Calculated properties

[r²SCAN+rVV10] tetragonal MgCoGe (space group P4/nmm, no. 129), (100) surface plane, film 5.8 angstroms in thickness: surface energy = 1.68 J/m2
[PET-OMat-S (machine-learned potential)] hcp gold, (11-20) surface plane, film 5.7 angstroms in thickness: surface energy = 0.80 J/m2 [experiment: Au (Fm-3m): mean surface energy 1.41 J/m² (near melting point)]
[PET-OMat-S (machine-learned potential)] cubic VIrCuGa (space group F-43m, no. 216), (110) surface plane, film 10.5 angstroms in thickness: surface energy = 1.57 J/m2
[SevenNet-0 (machine-learned potential)] trigonal TiTaW (space group P3m1, no. 156), (11-20) surface plane, film 11.3 angstroms in thickness: surface energy = 2.50 J/m2
[r²SCAN] cubic CoPTe (space group P2_13, no. 198), (001) surface plane, film 11.5 angstroms in thickness: surface energy = 0.88 J/m2
[HSE06] Pd8Al2Sb (space group C2/m), (100) surface, 13.2 Å film (remark: doubtful: it includes the strain energy of another functional's geometry): surface energy = 1.56 J/m2
[PET-OMat-S (machine-learned potential)] tetragonal MgLaZnIn2 (space group I-4m2, no. 119), (100) surface plane, film 6.7 angstroms in thickness: surface energy = 0.85 J/m2
[TM] triclinic Cs2Hg3Ge2S8 (space group P-1, no. 2), (110) surface plane, film 8.0 angstroms in thickness (remark: doubtful: it includes the strain energy of another functional's geometry): surface energy = 0.29 J/m2